Within DFT (r2SCAN), InNi3As (Pbcm) is found to have a number of electrons in occupied 4s states per As atom of 1.6, a centroid of the occupied As 4s PDOS (EF = 0) of -12.51 eV, a number of electrons in occupied 4p states per As atom of 3.7 and a centroid of the occupied As 4p PDOS (EF = 0) of -5.25 eV.
Within DFT (r2SCAN), WIr5Ga4 (P4/mmm) is found to have a number of electrons in occupied 4p states per Ga atom of 2.2 and a centroid of the occupied Ga 4p PDOS (EF = 0) of -5.36 eV.
Cr3RuRh6 (P21/m) was studied in DFT (r2SCAN), where its number of electrons in occupied 3d states per Cr atom equals 4.9, its centroid of the occupied Cr 3d PDOS (EF = 0) equals -2.21 eV, its number of electrons in occupied 4d states per Ru atom equals 7.2, its centroid of the occupied Ru 4d PDOS (EF = 0) equals -3.21 eV, its number of electrons in occupied 4d states per Rh atom equals 8.2 and its centroid of the occupied Rh 4d PDOS (EF = 0) equals -3.17 eV.
Na2ErWO8P (Ibca) was studied in DFT (r2SCAN), where its number of electrons in occupied 2p states per O atom equals 4.9 and its O 2p-band center vs. VBM (occupied states) equals -1.90 eV.
Within DFT (r2SCAN), benitoite-type TlGe3TaO9 is found to have a number of electrons in occupied 6s states per Tl atom of 1.9, a Tl 6s-band center vs. VBM (occupied states) of -1.89 eV, a number of electrons in occupied 6p states per Tl atom of 0.4, a Tl 6p-band center vs. VBM (occupied states) of -2.07 eV, a number of electrons in occupied 4s states per Ge atom of 0.5 and a Ge 4s-band center vs. VBM (occupied states) of -7.47 eV.
Within DFT (r2SCAN), Al3Pd4MgSr2 (P-4m2) is found to have a number of electrons in occupied 4d states per Pd atom of 9.5, a centroid of the occupied Pd 4d PDOS (EF = 0) of -3.47 eV, a number of electrons in occupied 3p states per Al atom of 2.4 and a centroid of the occupied Al 3p PDOS (EF = 0) of -2.57 eV.
Rh4Ca3Ge13 (Pm-3n) was studied in DFT (r2SCAN), where its number of electrons in occupied 4d states per Rh atom equals 8.4, its centroid of the occupied Rh 4d PDOS (EF = 0) equals -3.30 eV, its number of electrons in occupied 4s states per Ge atom equals 1.6, its centroid of the occupied Ge 4s PDOS (EF = 0) equals -8.43 eV, its number of electrons in occupied 4p states per Ge atom equals 2.7 and its centroid of the occupied Ge 4p PDOS (EF = 0) equals -3.43 eV.
CoMnAsO6 (C2/c) was studied in r2SCAN+U, where its number of electrons in occupied 3d states per Co atom equals 6.8, its Co 3d-band center vs. VBM (occupied states) equals -4.85 eV, its number of electrons in occupied 3d states per Mn atom equals 4.8, its Mn 3d-band center vs. VBM (occupied states) equals -3.91 eV, its number of electrons in occupied 4s states per As atom equals 0.6 and its As 4s-band center vs. VBM (occupied states) equals -9.52 eV.